Calculations on SnMnAc2O6 (C2/m, monoclinic) with r²SCAN+U yield a T_MFA of 24 K, a Curie-Weiss temperature θ_CW of -60 K, a magnon bandwidth W of 4.5 meV, a maximum magnon propagation speed of 2.8 km/s and a slowest magnon speed of 0.32 km/s.

With r²SCAN+rVV10, we obtain for the Mössbauer hyperfine parameters of 121Sb in La8Sb4AsSe3 (R-3m, rhombohedral) a mean isomer shift δ with respect to InSb of 1.15 mm/s.

Calculations on Mo2RuSe4 (P-1, triclinic) with DFT (r2SCAN) yield a shear modulus G of 31.2 GPa, a modulus of elasticity of 76.9 GPa, a Poisson's ratio ν of 0.23, a density of 6.64 g/cm^3, a bulk modulus under hydrostatic loading of 47.3 GPa and an elastic anisotropy (universal index) of 2.0.

With r²SCAN+rVV10, we obtain for Au4Ba3Sb2 (C2/m, monoclinic) an elastic tensor component C46 of -0.1 GPa.

With r²SCAN + SOC, we obtain for ZnBaTe2O7 (Ama2, orthorhombic) a band gap E_g including spin-orbit coupling (r2SCAN) of 2.44 eV.

Calculations on MgCaNa2F6 (P21/c, monoclinic) with DFT (r2SCAN) yield a magnitude of e²qQ/h at the Ca site of 1.30 MHz, a highest zero-field quadrupole resonance frequency of the Ca nuclei of 0.269 MHz, a Mg-site V_zz of -0.40 ×10²¹ V/m², an asymmetry parameter of the electric field gradient at Mg of 0.93, a magnitude of e²qQ/h at the Mg site of 1.94 MHz and a highest zero-field quadrupole resonance frequency of the Mg nuclei of 0.518 MHz.

With DFT (r2SCAN), we obtain for MgZnGa (Amm2) a Drude plasma frequency of 6.65 eV, a √⟨v_F²⟩ of 9.60 ×10⁵ m/s, a ρλ of 11.4 ×10⁻¹⁶ Ω m², a smallest principal plasma frequency of 6.23 eV, a max. plasma freq. of 7.34 eV and a product of bulk resistivity and mean free path (ρ_0λ) along the optimal axis of 9.85 ×10⁻¹⁶ Ω m².

With r²SCAN+rVV10, we obtain for C10H9NO5S (P-1, triclinic) an elastic tensor component C45 of -1.4 GPa, an elastic tensor component C46 of -2.1 GPa and an elastic tensor component C56 of -1.3 GPa.

With DFT (r2SCAN), we obtain for In2RhBa6 (P21/c, monoclinic) an average Bader volume of Ba of 39.5 Å³, an average Bader volume of Rh of 37.4 Å³ and an average Bader volume of In of 69.2 Å³.

With r²SCAN+rVV10, we obtain for Cu2FrBrCl2 (P21/m, monoclinic) a formation energy from the elements of -1.11 eV per atom.

Calculations on AlMg5Sc2 (Amm2, orthorhombic) with DFT (r2SCAN) yield an interband contribution to ε_2 at 3 eV of 12 and an interband contribution to ε_2 at 5 eV of 5.7.

With DFT (r2SCAN), we obtain for strontium metaphosphate (C2/c, monoclinic) a formation energy from the elements of -2.71 eV per atom. In experiments on SrP2O6 (phase not stated), the formation enthalpy is -587.5 kcal/mol (derived from vapour pressure data, Knudsen effusion).